DFT results

NbCo2 (Fd-3m) / PBEsol+SOC / DOS near EF (about ±0.4 eV) 1.521 states/eV per atom
CuNiYLa (No. 38), neutral Vac(Y), calculated in a cell of 24 atoms / DFT-HSE06 / DOS near EF (about ±0.4 eV) 0.646 states/eV per atom
In3SbTe2 (No. 15) / DFT-PBEsol / DOS near EF (about ±0.4 eV) 0.316 states/eV per atom
Cu2MgSr (No. 194), neutral Mg(Cu), calculated in a cell of 32 atoms / DFT-HSE06 / DOS near EF (about ±0.4 eV) 0.413 states/eV per atom
Ca5SbP2 (No. 69) / DFT-PBEsol / DOS near EF (about ±0.4 eV) 0.290 states/eV per atom
Pt3SnZrSe10 (No. 156), neutral Vac(Pt) (site 2 of 3), calculated in a cell of 45 atoms / optB86b-vdW / DOS near EF (about ±0.4 eV) 0.326 states/eV per atom
ordered Hf0.5Ti1.5CN (No. 166), neutral Hf(Ti) (next to 3 C and 3 N), calculated in a cell of 32 atoms / r²SCAN+D3(BJ) / DOS near EF (about ±0.4 eV) 0.305 states/eV per atom
B3N2As (No. 156) / DFT-PBEsol / DOS near EF (about ±0.4 eV) 0.106 states/eV per atom
Pt (No. 139) / MS-PBEl / DOS near EF (about ±0.4 eV) 1.488 states/eV per atom
Al12Ga3Zn (No. 123), In(Al) (site 3 of 5), substituted fraction x = 1/24 / r²SCAN+SOC / DOS near EF (about ±0.4 eV) 0.343 states/eV per atom
In2IrBa (No. 160), Ge(In) (site 2 of 2), substituted fraction x = 1/16 / DFT-HSE06 / DOS near EF (about ±0.4 eV) 0.423 states/eV per atom
LaAgZn2 (Fm-3m), Al substituting for Zn, 1 in 16 / r²SCAN+SOC / DOS near EF (about ±0.4 eV) 0.420 states/eV per atom